First-principles data

| Formula | Symmetry | Theory | Result |
|---|---|---|---|
| orthorhombic PbYCuS₃ | Pnma | r2SCAN shifted to the HSE06 gap + spin-orbit coupling | refractive index at 589 nm (along a) 3.27; refractive index at 589 nm (along b) 3.44; refractive index at 589 nm (along c) 3.33 |
| Zr4Au3In | P4/mmm | DFT-r2SCAN | calculated band gap with spin-orbit coupling 0.00 eV |
| Tl2CuBrCl3 | Cmmm | r2SCAN+U+rVV10 | energy of formation -0.90 eV per atom |
| triclinic SrZn(OH)₄·H₂O | P-1 | DFT-r2SCAN | gap slope with pressure 46.8 meV/GPa; calculated gap slope with log volume -1.72 eV; calculated least direct gap slope with log volume -1.62 eV; hydrostatic bulk modulus 36.7 GPa |
| hexagonal V₄AuGeN₂ | P-6m2 | DFT-r2SCAN | interband ε2 (3 eV) 13; interband ε2 (5 eV) 9.2 |
| orthorhombic Hf₂Ga₃ | Fdd2 | DFT-r2SCAN | mean Bader charge (Hf) 1.27 e; mean Bader charge (Ga) -0.85 e |
| FeRhPt6 | P4/mmm | DFT-r2SCAN | nearest neighbours (Pt–Pt) 2.73 Å; nearest neighbours (Fe–Pt) 2.74 Å; nearest neighbours (Rh–Pt) 2.76 Å |
| monoclinic Ag₂HgSnTe₃S | Cm | r2SCAN+rVV10 | electron density of states mass 0.11 m_e; effective density of conduction states at 300 K 9e+17 per cm³; distance to the next conduction band 1.39 eV; hole mass 0.50 m_e; hole density of states mass 1.1 m_e; effective density of valence states at 300 K 3e+19 per cm³ |